First-principles data

Calculations on Au on a lattice site complexed with Fe in an interstitial position in c-Si (charge 0, spin 3/2, about Cs symmetry, nucleus: Si with 3 Si at 2.34 to 2.39 Å, 1 Au at 2.47 Å and 1 Fe at 2.57 Å, 2.57 Å from the atom with the most spin, mean of 2 alike) with PBEsol on HSE06 geometries (remark: another electronic state than HSE06's; not a gapped ground state in this method; the isotropic part lacks core polarization) yield an isotropic ²⁹Si hyperfine coupling a of 5.45 MHz and an axial ²⁹Si hyperfine coupling b (A∥ = a + 2b) of 2.25 MHz.
Calculations on Zr on Si's site next to interstitial F in α-quartz SiO2 (P3221) (charge 0, spin 1/2, about C1 symmetry, nucleus: Si with 4 O at 1.61 Å, 3.32 Å from the atom with the most spin) with DD-PBE0 on HSE06 geometries (remark: the isotropic part lacks core polarization) yield an isotropic ²⁹Si hyperfine coupling a of 1.78 MHz and an axial ²⁹Si hyperfine coupling b (A∥ = a + 2b) of -0.35 MHz.
Calculations on a Tc dopant on a Si site in β-Si3N4 (#176) (charge -2, spin 1/2, about C1 symmetry, nucleus: Si with 4 N at 1.65 to 1.78 Å, 2.6 Å from the atom with the most spin) with r²SCAN on HSE06 geometries (remark: the isotropic part lacks core polarization) yield an isotropic ²⁹Si hyperfine coupling a of -5.85 MHz and an axial ²⁹Si hyperfine coupling b (A∥ = a + 2b) of -1.15 MHz.
Calculations on Si on Al's site next to interstitial H in θ-Al2O3 (C2/m) (charge +1, spin 1/2, on the Al site with 4 O at a mean 1.77 Å, about C1 symmetry, nucleus: Si with 4 O at 1.66 to 1.70 Å, part of the defect, 1.92 Å from the atom with the most spin) with r²SCAN on HSE06 geometries (remark: this charge is never the stable one; the isotropic part lacks core polarization) yield an isotropic ²⁹Si hyperfine coupling a of -28.5 MHz and an axial ²⁹Si hyperfine coupling b (A∥ = a + 2b) of -10.3 MHz.
With PBEsol on HSE06 geometries, we obtain for a Mg dopant on a Si site complexed with an O dopant on a C site in 4H-SiC (4H polytype, charge +1, spin 1/2, on the hexagonal site of C and the quasi-cubic site of Si, about C1 symmetry, nucleus: Si with 4 C at 1.85 to 1.89 Å, 1.85 Å from the atom with the most spin, the lower in isotropic coupling's size of 2 such) (remark: the isotropic part lacks core polarization) an isotropic ²⁹Si hyperfine coupling a of 16.0 MHz and an axial ²⁹Si hyperfine coupling b (A∥ = a + 2b) of 0.34 MHz.
Calculations on a Si dopant on a Hf site complexed with a Si dopant on a Hf site in monoclinic HfO2 (#14) (charge -1, spin 1/2, about C1 symmetry, nucleus: Si with 3 O at 1.67 to 1.70 Å, part of the defect and with the most spin) with PBEsol on HSE06 geometries (remark: this charge is never the stable one; the isotropic part lacks core polarization) yield an isotropic ²⁹Si hyperfine coupling a of -1533 MHz and an axial ²⁹Si hyperfine coupling b (A∥ = a + 2b) of -52.8 MHz.
Calculations on an Al dopant on a Si site complexed with an Y dopant on a Hf site in zircon-type HfSiO4 (charge -1, spin 1/2, about Cs symmetry, nucleus: Si with 4 O at 1.62 to 1.63 Å, 3.49 Å from the atom with the most spin, mean of 2 alike) with DD-PBE0 on HSE06 geometries (remark: the isotropic part lacks core polarization) yield an isotropic ²⁹Si hyperfine coupling a of 1.25 MHz and an axial ²⁹Si hyperfine coupling b (A∥ = a + 2b) of -0.34 MHz.
With PBEsol on HSE06 geometries, we obtain for Al on Si's site in ZrSiO4 (I41/amd) (charge 0, spin 1/2, about Cs symmetry, nucleus: Si with 4 O at 1.62 to 1.63 Å, 3.3 Å from the atom with the most spin) (remark: a lower, rearranged state exists; the isotropic part lacks core polarization) an isotropic ²⁹Si hyperfine coupling a of 3.22 MHz and an axial ²⁹Si hyperfine coupling b (A∥ = a + 2b) of -0.20 MHz.
With HSE06 hybrid DFT, we obtain for a Ta dopant on a Si site in zinc-blende Si0.5Ge0.5 (an ordered alloy, charge -1, spin 1, about Td symmetry, nucleus: Si with 4 Ge at 2.39 to 2.40 Å, 3.96 Å from the atom with the most spin, mean of 12 alike) (remark: the isotropic part lacks core polarization) an isotropic ²⁹Si hyperfine coupling a of -25.9 MHz and an axial ²⁹Si hyperfine coupling b (A∥ = a + 2b) of -0.75 MHz.
Calculations on Cr on Si's site in Si2N2O (Cmc21) (charge -1, spin 3/2, about C1 symmetry, nucleus: Si with 1 O at 1.63 Å and 3 N at 1.68 to 1.74 Å, 3.17 Å from the atom with the most spin) with HSE06 hybrid DFT (remark: the isotropic part lacks core polarization) yield an isotropic ²⁹Si hyperfine coupling a of -9.22 MHz and an axial ²⁹Si hyperfine coupling b (A∥ = a + 2b) of -0.79 MHz.